Computed values

Task: estimate the transition-state theory on HSE06-D3(BJ)//r²SCAN+rVV10 result for 1,3-diisopropylimidazol-2-ylidene adsorbed on methylated amorphous SiO$_{2}$ with 2.8 Si-CH$_{3}$/nm² and 1.4 OH/nm² (model of SiOCH) (1.45 nm² supercell) (remark: not checked against measurements; one patch of a glass that a learned potential made; the slab may have a lower form).
Answer: Arrhenius activation energy of molecular desorption (250 °C) 0.86 eV, log10 of the rate constant of molecular desorption in s⁻¹ (150 °C) 8.3, log10 of the rate constant of molecular desorption in s⁻¹ (250 °C) 10.3, log10 of the rate constant of molecular desorption in s⁻¹ (350 °C) 11.6 and log10 of the rate constant of molecular desorption in s⁻¹ (450 °C) 12.5